compound	space group	case	method	remark	result
MgCdZn6O8	Cm	-	AM05	-	calculated widest gap near the Fermi level 0.872 eV; calculated gap between filled and empty levels 0.872 eV
Zn4S3Se(11-20)	P3m1	slab thickness = 5.7 Å	PBEsol	-	surface energy 0.49 J/m2
hafnium orthosilicate(100)	P-421m	slab thickness = 6.7 Å	PBE	-	electron affinity 4.14 eV
Ta6Mo(001)	C2/m	slab thickness = 7.2 Å	RPBE	doubtful: it includes the strain energy of another functional's geometry	surface energy 2.79 J/m2
hcp Y	P63/mmc	(10-11) surface, 8.2 Å film	PBE	-	density of states within about 0.2 eV of the Fermi level 2.208 states/eV per atom
yttrium monoaluminate	-	(11-20)-cut slab, ≈11-Å-thick layer, indices in the ordered crystal's lattice basis	HSE06@PBE	-	ionization energy 7.74 eV
Co2NiSi6(100)	Immm	slab thickness = 7.5 Å	PBEsol	-	work function 5.07 eV
ScGe2SbTe5	P3m1	neutral Sb antisite on the Ge site (Sb_Ge) (site 2 of 2), 36-atom supercell, elemental reference states	SevenNet-0 (machine-learned potential)	doubtful: it includes the strain energy of another functional's geometry	defect formation energy 0.23 eV
HfNb2	P-3m1	-	PET-OMAD-S (machine-learned potential)	-	bulk modulus 123 GPa
Ge3Si3C2	P3m1	neutral C-site vacancy (V_C) (next to 1 Ge and 3 Si), 32 atoms/cell	GFN1-xTB (tight binding)	-	density of states within about 0.4 eV of the Fermi level 0.200 states/eV per atom
Ba4HgCdSn2(10-10)	R-3m	slab thickness = 3.5 Å	r²SCAN+rVV10	-	electron affinity 2.35 eV
TiNiGe2	Pmn21	-	LDA	doubtful: it includes the strain energy of another functional's geometry	energy of formation -0.41 eV/atom
Sb2SeTe2	R3m	-	PBE+D3(BJ)	-	lattice constant a 4.186 Å; lattice constant c 29.03 Å; density 6.534 g/cm³; mean distance to the nearest neighbour 2.948 Å; mean spacing of the layers 9.675 Å
SiGe5As3P3	-	sheet	PBE	-	electron affinity 3.94 eV
IrAl	-	(110) film, about 11 Å thick	PBE	-	density of states within about 0.2 eV of the Fermi level 0.323 states/eV per atom
LiCuClBr	P3m1	(11-20) surface, 7.8 Å film	PET-OMAD-S (machine-learned potential)	-	surface energy 0.10 J/m2
rock-salt vanadium monocarbide(001)	Fm-3m	slab thickness = 16.5 Å	PBEsol	-	density of states within about 0.2 eV of the Fermi level 0.558 states/eV per atom
CaMg2Sb2	P-3m1	(0001) surface, 22.7 Å film	PBE	-	ionization energy 3.90 eV
In5GaAlN7	Cm	C incorporated on the N sublattice (C_N) (site 2 of 7), on 1 of 21 sublattice sites	optB88-vdW	doubtful: it includes the strain energy of another functional's geometry	substitution energy 3.40 eV
Y3Ag3PbSi2	P-6	-	PBE	-	density 7.258 g/cm³; mean distance to the nearest neighbour 2.833 Å; lattice constant a 7.248 Å; lattice constant c 4.293 Å; mean distance from Pb to its 9 nearest neighbours 3.056 Å; mean distance from Si to its 9 nearest neighbours 2.874 Å
HfZrTi2Se8	P2/m	2D sheet, 1-layer-thick film	LDA	-	work function 5.56 eV
LiCuS(11-20)	P63/mmc	slab thickness = 5.8 Å	B3LYP	-	electron affinity 2.66 eV
WSTe	P-3m1	2D sheet, 1-layer-thick film	HSE06@PBE	doubtful	ionization energy 5.99 eV
tetragonal silver(I) iodide	-	2D sheet, N = 3 layers	HSE06	-	electron affinity 3.61 eV
RuNiSi4	P4/mmm	(101) surface, 6.4 Å film	r²SCAN	-	density of states within about 0.2 eV of the Fermi level 0.418 states/eV per atom
AlGaP2(001)	Pmmn	slab thickness = 21.6 Å	RPBE	-	density of states within about 0.2 eV of the Fermi level 0.376 states/eV per atom
YInSc4Al4N10	P-1	-	PBE	-	energy of formation -1.26 eV/atom
hafnium zirconate(010)	P21/m	slab thickness = 7.1 Å	PBE0@PBE	-	ionization energy 7.40 eV
Ni2TlSe2(100)	I4/mmm	slab thickness = 7.6 Å	PBE	-	surface energy 0.37 J/m2
GaAlO3	R3c	Si incorporated on the Al sublattice (Si_Al), on 1 of 8 sublattice sites	PBEsol	-	lattice constant a 4.909 Å; lattice constant c 13.20 Å; mean distance from the doped site to its 6 nearest neighbours 1.830 Å; change in volume per atom 0.748 %
NbWMo(010)	Fmm2	slab thickness = 9.0 Å	PBE	doubtful: it includes the strain energy of another functional's geometry	surface energy 2.80 J/m2
15R-carborundum	-	N incorporated on the C sublattice (N_C) (site 2 of 5), on 1 of 20 sublattice sites	PBE	-	lattice constant a 3.091 Å; lattice constant c 37.85 Å; mean distance from the doped site to its 4 nearest neighbours 1.930 Å; change in volume per atom -0.471 %